Computed values

Crystal & System & Functional & Remark & Energy of the initial state relative to the neutral passivated site alone [eV] & Energy of the transition state relative to the neutral passivated site alone [eV] & Energy of the final state relative to the neutral passivated site alone [eV] \\
\hline
an O dangling bond (backed by two Al) near the interface of amorphous Al2O3 on monolayer MoS2 & 2.1 Å into the amorphous Al2O3 from interface 2, total charge 0, reaction: O-H → bare O + H on a nearby anion & RPBE & one path at one site in one model; not checked against measurements & 0.04 & 1.43 & 0.89 \\